When a Ga atom (bonded to 4 O; 2.47 Å from the defect) at interstitial H (charge -1; as a hydroxyl; nearest metals Ga at 2.5 Å, In at 2.6 Å, Zn at 2.8 Å, In at 3.0 Å and In at 3.1 Å) in amorphous InGaZnO4 of low density (5.24 g/cm³) is calculated with r2SCAN meta-GGA (remark: such values missed their lab check; a learned potential made the glass; metals trap two of the electrons, and in HSE06 such forms are almost never as stable as charge +1), the C_Q (e²qQ/h) of ⁷¹Ga is 9.2 MHz and the electric-field-gradient (EFG) asymmetry η is 0.32. When a Ga atom (bonded to 4 O; 2.39 Å from the defect) at interstitial H (charge +1; as a hydroxyl; nearest metals Ga at 2.4 Å, Ga at 2.5 Å, Ga at 2.5 Å, Ga at 2.7 Å and In at 3.2 Å) in amorphous 1:3:2 indium-gallium-zinc oxide is calculated with r2SCAN meta-GGA (remark: such values missed their lab check; a learned potential made the glass), the C_Q (e²qQ/h) of ⁷¹Ga is -17.6 MHz and the electric-field-gradient (EFG) asymmetry η is 0.87. We ran r2SCAN with semicore states on a Ga atom (bonded to 4 O at 1.80 to 1.90 Å) in amorphous In-Ga-O with In:Ga = 1:1 (quenched sample no. 4, free of defects) (remark: such values missed their lab check; a learned potential made the glass) and found that its C_Q (e²qQ/h) of ⁷¹Ga is 23.9 MHz.